Simulation summary

Q: What does r2SCAN+U with the gap of HSE06, with independent particles give for Ti3V2O11 (C2)?
A: The imaginary part of the film's refractive index at 248 nm is 1.36 and the film RI at 248 nm is 2.92.

Task: estimate the r2SCAN with the gap of HSE06, with independent particles result for Li₁₄Mg₄Cd₂ZnSi₇Te₂₈ (Cm, no. 8).
Answer: imaginary part of the film's refractive index at 248 nm 1.51 and film RI at 248 nm 2.70

Task: estimate the r2SCAN+rVV10 with the gap of HSE06, with independent particles result for Cs₂MgTe₂ (cesium magnesium telluride) (Ibam, no. 72).
Answer: imaginary part of the film's refractive index at 248 nm 1.34 and film RI at 248 nm 2.76

Task: estimate the r2SCAN+rVV10, with independent particles result for AlB2-type VB₂.
Answer: imaginary part of the film's refractive index at 248 nm 1.88 and film RI at 248 nm 2.08

Task: estimate the r2SCAN+U with the gap of HSE06, with independent particles result for VMo3O11F (P1).
Answer: imaginary part of the film's refractive index at 248 nm 1.51 and film RI at 248 nm 3.01

Q: What does r2SCAN with the gap of HSE06, with independent particles give for zinc-blende ZnTe?
A: The imaginary part of the film's refractive index at 248 nm is 1.87 and the film RI at 248 nm is 3.95.

Q: What does r2SCAN+rVV10, with independent particles give for VTe3 (Cmcm)?
A: The imaginary part of the film's refractive index at 248 nm is 2.26 and the film RI at 248 nm is 1.27.

Task: estimate the r2SCAN with the gap of HSE06, with independent particles result for Pt₂P₂HS₂Cl (Pc, no. 7).
Answer: imaginary part of the film's refractive index at 248 nm 1.45 and film RI at 248 nm 2.82